Computed values

Crystal	Space group	Case	Method	Remark	Cell volume per atom [Å3/atom]
Ta$_2$Mn$_2$Cr$_3$Ru	Pmmm	-	MACE-MPA-0 (machine-learned potential)	-	14.1
FeCu$_2$Zn	P4/mmm	-	MACE-MPA-0 (machine-learned potential)	-	12.5
SrPdFeAl$_5$	Imm2	-	PET-OMat-S (machine-learned potential)	-	18.7
TiZr$_8$	P6/mmm	-	PBEsol	-	21.5
Sc$_2$Ni$_4$AlSi$_3$	P$\bar{4}$m2	-	PBEsol	-	13.8
LuAgSe$_2$	P$\bar{4}$2$_1$m	-	r²SCAN	-	23.5
FeCoAl$_4$O$_8$	F$\bar{4}$3m	-	r²SCAN	not the ground state	9.5
BiN$_2$F$_5$	Immm	-1.5% isotropic strain within the (100) plane	PET-OMat-S+D3(BJ) (machine-learned potential)	-	18.2